First-principles data

Task: estimate the rev-vdW-DF2//r2SCAN+rVV10 result for the etch step (*Si)2(*SiI)SiI + Br(g) → (*Si)2SiIBr + *SiI• (Br• breaking the Si-Si dimer bond) on (2×1)-reconstructed Si(100) carrying one I on every dimer atom (1.18 nm² surface cell) (remark: not checked against measurements; includes the strain of a crowded layer; without the halogen atom's spin-orbit coupling).
Answer: E_ads before reaction (negative = bound) -0.85 eV

Task: estimate the ωB97M-V//r2SCAN+rVV10 result for the ligand transfer F* + Si(CH3)3(NMe2) → NMe2* + SiF(CH3)3, which hands NMe2 to a top Si atom (originally bonded to 3 N and 1 F) on β-Si3N4(0001) surface terminated with 6.0 F and 6.0 NH per nm² (1.50 nm² surface cell) (remark: not checked against measurements).
Answer: E_ads before reaction (negative = bound) -0.57 eV, reaction energy ΔE = E(separated products) − E(separated reactants) -0.19 eV, reaction energy before product desorption, relative to the separated reactants -0.75 eV and product desorption energy 0.56 eV